Calculations on BaSnF₆ [R3̄m, rhombohedral] with r²SCAN yield an electron density-of-states effective mass of 0.63 m_0, an effective density of states in the conduction band at 300 K of 1.3e+19 per cm³, an energy separation to the next conduction band of 4.24 eV, a mh of 3.2 m_0, a DOS effective mass m*_DOS (holes) of 3.9 m_0 and an effective DOS Nv (T = 300 K) of 2e+20 per cm³. Calculations on Cs₂Mn₃Br₈ [C2/m, monoclinic] with r2SCAN+U+rVV10 yield an electron density-of-states effective mass of 0.44 m_0, an effective density of states in the conduction band at 300 K of 7.3e+18 per cm³, an energy offset of the next same-spin conduction band of 0.31 eV, a mh of 18 m_0, a DOS effective mass m*_DOS (holes) of 8.7 m_0 and an effective DOS Nv (T = 300 K) of 6.5e+20 per cm³. Calculations on Ba2ZnP2 [Cmc21] with r2SCAN+rVV10 yield an electron density-of-states effective mass of 1.1 m_0, an effective density of states in the conduction band at 300 K of 2.8e+19 per cm³, an energy separation to the next conduction band of 0.84 eV, a mh of 0.43 m_0, a DOS effective mass m*_DOS (holes) of 0.54 m_0 and an effective DOS Nv (T = 300 K) of 1e+19 per cm³. With r2SCAN+U, we obtain for Zn₂Fe(PO₄)₂ [P1̄, triclinic] an electron density-of-states effective mass of 0.27 m_0, an effective density of states in the conduction band at 300 K of 3.6e+18 per cm³, an energy offset of the next same-spin conduction band of 2.11 eV, a spin splitting between the conduction band edges of 0.16 eV, a mh of 33 m_0 and a DOS effective mass m*_DOS (holes) of 15 m_0. With r2SCAN+rVV10, we obtain for FrAsS₃ [Immm, orthorhombic] an electron density-of-states effective mass of 1.6 m_0, an effective density of states in the conduction band at 300 K of 5.3e+19 per cm³, an energy separation to the next conduction band of 0.39 eV, a mh of 1.7 m_0, a DOS effective mass m*_DOS (holes) of 3.9 m_0 and an effective DOS Nv (T = 300 K) of 2e+20 per cm³. Calculations on SrCaMgSbAs [Cmc21] with r2SCAN+rVV10 yield an electron density-of-states effective mass of 0.56 m_0, an effective density of states in the conduction band at 300 K of 1e+19 per cm³, an energy separation to the next conduction band of 0.59 eV, a mh of 0.89 m_0, a DOS effective mass m*_DOS (holes) of 1.3 m_0 and an effective DOS Nv (T = 300 K) of 3.7e+19 per cm³. With r²SCAN, we obtain for Sr₃PdIrO₆ [C2/c, monoclinic] an electron density-of-states effective mass of 14 m_0, an effective density of states in the conduction band at 300 K of 1.3e+21 per cm³, an energy offset of the next same-spin conduction band of 0.67 eV, a mh of 2.9 m_0, a DOS effective mass m*_DOS (holes) of 3.2 m_0 and an effective DOS Nv (T = 300 K) of 1.4e+20 per cm³. With r2SCAN+rVV10, we obtain for GaIF [P1̄, triclinic] an electron density-of-states effective mass of 0.61 m_0, an effective density of states in the conduction band at 300 K of 1.2e+19 per cm³, an energy separation to the next conduction band of 1.61 eV, a mh of 1.6 m_0, a DOS effective mass m*_DOS (holes) of 2.4 m_0 and an effective DOS Nv (T = 300 K) of 9.6e+19 per cm³. With r2SCAN+rVV10, we obtain for gamma-NaAsSe₂ an electron density-of-states effective mass of 1.0 m_0, an effective density of states in the conduction band at 300 K of 2.7e+19 per cm³, an energy separation to the next conduction band of 0.07 eV, a mh of 2.5 m_0, a DOS effective mass m*_DOS (holes) of 2.2 m_0 and an effective DOS Nv (T = 300 K) of 8.4e+19 per cm³. Calculations on CoF₃ [C2/c, monoclinic] with r2SCAN+U yield an electron density-of-states effective mass of 14 m_0, an effective density of states in the conduction band at 300 K of 1.4e+21 per cm³, an energy offset of the next same-spin conduction band of 0.00 eV, a mh of 7.3 m_0, a DOS effective mass m*_DOS (holes) of 13 m_0 and an effective DOS Nv (T = 300 K) of 1.2e+21 per cm³. Calculations on TlSnBrF₂ [P2₁/m, monoclinic] with r2SCAN+rVV10 yield an electron density-of-states effective mass of 0.95 m_0, an effective density of states in the conduction band at 300 K of 2.3e+19 per cm³, an energy separation to the next conduction band of 0.00 eV, a mh of 1.3 m_0, a DOS effective mass m*_DOS (holes) of 2.3 m_0 and an effective DOS Nv (T = 300 K) of 8.9e+19 per cm³. With r2SCAN+rVV10, we obtain for Li₂AgPuBr₈ [P1̄, triclinic] an electron density-of-states effective mass of 4.2 m_0, an effective density of states in the conduction band at 300 K of 2.1e+20 per cm³, an energy offset of the next same-spin conduction band of 0.02 eV, a mh of 0.48 m_0, a DOS effective mass m*_DOS (holes) of 3.0 m_0 and an effective DOS Nv (T = 300 K) of 1.3e+20 per cm³. With r2SCAN+U+rVV10, we obtain for CaPbMnBr6 [P-31c] an electron density-of-states effective mass of 1.1 m_0, an effective density of states in the conduction band at 300 K of 3e+19 per cm³, an energy offset of the next same-spin conduction band of 0.21 eV, a mh of 3.0 m_0, a DOS effective mass m*_DOS (holes) of 3.7 m_0 and an effective DOS Nv (T = 300 K) of 1.8e+20 per cm³. Calculations on C₁₀H₁₄Cl₄CoN₄ [C2/c, monoclinic] with r2SCAN+rVV10 yield an electron density-of-states effective mass of 10 m_0, an effective density of states in the conduction band at 300 K of 8.2e+20 per cm³, an energy offset of the next same-spin conduction band of 0.00 eV, a spin splitting between the conduction band edges of 0.30 eV, a DOS effective mass m*_DOS (holes) of 18 m_0 and an effective DOS Nv (T = 300 K) of 1.9e+21 per cm³. With r²SCAN, we obtain for SrBiGaO₅ [C2/c, monoclinic] an electron density-of-states effective mass of 0.38 m_0, an effective density of states in the conduction band at 300 K of 6e+18 per cm³, an energy separation to the next conduction band of 2.12 eV, a mh of 3.6 m_0, a DOS effective mass m*_DOS (holes) of 7.9 m_0 and an effective DOS Nv (T = 300 K) of 5.5e+20 per cm³. With r2SCAN+rVV10, we obtain for La₃BiTe₃ [R3̄, rhombohedral] an electron density-of-states effective mass of 0.79 m_0, an effective density of states in the conduction band at 300 K of 1.7e+19 per cm³, an energy separation to the next conduction band of 0.11 eV, a mh of 0.88 m_0, a DOS effective mass m*_DOS (holes) of 3.4 m_0 and an effective DOS Nv (T = 300 K) of 1.6e+20 per cm³.